Ru(0001) with no preadsorbed species, band of the antisymmetric deformation of CH3 bonded to N (the lower in wavenumber of 2 such; one mode per cell) at the reacting site after the step NMe2* → MeN=CH2* + H* (earlier: NMe2 is adsorbed alone), 1.0 nm² cell / GGA-PBEsol (remark: not checked against measurements; the product may have lower forms) / infrared intensity (per cell, field normal to the surface) 0.0 km/mol
α-cristobalite SiO<sub>2</sub>(101) with a single-silanol density of 4.9 nm⁻², band of the bend of OH bonded to Si (mixed with the Si-O stretch of OH bonded to Si; motion of the slab's own bonds; 4 modes per cell) at the reacting site before the step O-H* + HfCp2Cl2 → O-Hf(C5H5)2Cl* + HCl, 1.6 nm² cell / rev-vdW-DF2 (remark: not checked against measurements) / infrared intensity (per cell, field normal to the surface) 44 km/mol
bare GaAs(110), band of the antisymmetric Mo-O stretch of O bonded to Ga and Mo (one mode per cell) at the reacting site after the step MoO2Cl2 → MoO2Cl* + Cl*, 1.4 nm² cell / rev-vdW-DF2 (remark: not checked against measurements; the product may have lower forms) / infrared intensity (per cell, field normal to the surface) 0.0 km/mol
H-terminated Si<sub>0.5</sub>Ge<sub>0.5</sub>(100)-(2×1) (one H per dimer atom), band of the Ge-H stretch of GeH bonded to three Si (one mode per cell) at the reacting site before the step Si-H* + Hf(NEtMe)4 → Si-Hf(NEtMe)3* + HNEtMe, 1.2 nm² cell / r2SCAN+rVV10 (remark: not checked against measurements; one random arrangement of the alloy) / infrared intensity (per cell, field normal to the surface) 37 km/mol